Q: What does r2SCAN+rVV10 give for the reaction N-Ta(NMe2)4* + NH3 + NH3 → N-Ta(NH2)(NMe2)3* + HNMe2 + NH3 (co-reactant's ligand exchange; following N-H* + Ta(NMe2)5 → N-Ta(NMe2)4* + HNMe2; the grafted Ta is bonded to one NH of the surface) on β-Si3N4(0001) with 6.0 NH2 and 6.0 NH per nm² (1.50 nm² cell)?
A: The change in the cell's outward dipole (after the step, with any gaseous product gone, from the surface before the step) is 0.02 e Å.